1. In$_{2}$CuSn [C2/m, no. 12]: PBE density of states within about 0.2 eV of the Fermi level 0.387 states/eV per atom, mean Fermi velocity 11.16 10⁵ m/s